| Crystal | Space group | System | Functional | Average isomer shift relative to a ¹⁸⁹Ir source [mm/s] |
|---|---|---|---|---|
| Os4Al13 | C2/m, #12 | 189Os Mössbauer parameters | r²SCAN | -0.12 |
| Y5Os4Si14 | P21/c, #14 | 189Os Mössbauer parameters | r²SCAN | -0.13 |
| TiOs3Be8 | P3m1, #156 | 189Os Mössbauer parameters | r²SCAN | -0.18 |